calcium manganese germanide (CaMn2Ge2) (space group I4/mmm), (100) surface, 3.9 Å thin film
functional: GGA-PBE
WF: 3.64 eV

SiC (space group P63/mmc), (11-20) surface, 7.1 Å film
functional: revPBE
WF: 5.04 eV
measured: SiC (hexagonal (listed as wurtzite), P63mc): work function = 4.4 eV